Calculated properties

1. Al2Ir2NiTi3Zn (Amm2, No. 38): PBEsol compression modulus 181 GPa
2. FeGe2Mn3Ni2 (Fmmm, No. 69): PBEsol compression modulus 180 GPa
3. AsCsP2Zn4 (P4/mmm, No. 123): LDA compression modulus 47 GPa
4. Nb3Ti (P4/mmm, No. 123): PET-OMAD-S (machine-learned potential) compression modulus 133 GPa
5. HfNb5 (Cmmm, No. 65): r2SCAN compression modulus 157 GPa
6. AsBi4Ga2In3 (Imm2, No. 44): PBEsol compression modulus 41 GPa
7. Hf3TiRu2Pt2Sb4 (C2): PBEsol compression modulus 156 GPa
8. AsGa5P3Sb (R3m, No. 160): PBEsol compression modulus 71 GPa
9. Cu7In (Fm-3m, No. 225): PBEsol compression modulus 147 GPa
10. CuGaLaMg (F-43m, No. 216): PET-MAD-S 1.6 (machine-learned potential) compression modulus 57 GPa
11. LuSnTi (P4/nmm, No. 129): PBEsol compression modulus 87 GPa
12. ordered Al0.75In0.25Se (Pm-3m, No. 221): SOGGA compression modulus 72 GPa
13. CuMg3Zn2 (Amm2, No. 38): PBEsol compression modulus 32 GPa
14. Hf3TiCN3 (Pmm2): PET-OMAD-S (machine-learned potential) compression modulus 244 GPa
15. Ge2S8SiSn (P-4, No. 81): MACE-MPA-0 (machine-learned potential) compression modulus 22 GPa
16. CaSbSr (I4/mmm, No. 139): LDA+SOC compression modulus 38 GPa
17. CaPbWO6 (P312): PET-MAD-S 1.6 (machine-learned potential) compression modulus 99 GPa
18. GdO4Sr (Cm, No. 8): MACE-MPA-0 (machine-learned potential) compression modulus 72 GPa
19. RuY (Pm-3m, No. 221): rev-vdW-DF2 compression modulus 120 GPa
20. Ba2SiZn3 (P-6m2, No. 187): PBEsol compression modulus 41 GPa
21. Mg2Os2P (P4/mbm, No. 127): PET-OMat-S (machine-learned potential) compression modulus 144 GPa
22. Hf3C2N (P-3m1): SevenNet-0 (machine-learned potential) compression modulus 256 GPa
23. Y3Zn (P4/mmm): PET-OMat-S (machine-learned potential) compression modulus 43 GPa
24. Mg4NiRh (I422, No. 97): PBEsol compression modulus 68 GPa
25. ordered Mg0.8Zn0.2Se (R3m, No. 160): PBEsol compression modulus 50 GPa
26. SnPb (P4/mmm): LDA compression modulus 57 GPa
27. HfPd5Zn (P4/mmm, No. 123): PET-OMat-S (machine-learned potential) compression modulus 135 GPa
28. CaRhAl5 (P4/mmm): SevenNet-l3i5 (machine-learned potential) compression modulus 81 GPa
29. BeHgSe3Zn (Imm2, No. 44): PET-OMat-S (machine-learned potential) compression modulus 56 GPa
30. HfNSTi (P-3m1, No. 164): PBEsol compression modulus 193 GPa
31. HfSe2BrCl (P1): PET-OMAD-S+D3(BJ) (machine-learned potential) compression modulus 31 GPa
32. AsBePSn (I2_12_12_1, No. 24): LDA compression modulus 76 GPa